First-principles data

Q: What does PBE0-D3(BJ)/SMD//B3LYP-D4 with 12 explicit outer waters give for the formation of [Pt(NH3)(OH)4(H2O)] and H2O from [Pt(OH)4(H2O)2] and NH3 in aqueous solution (remark: not checked against measurements, and ωB97M-V/SMD's mean absolute error on binding constants is 2.5 log units)?
A: The log K at 25 °C is 13.1.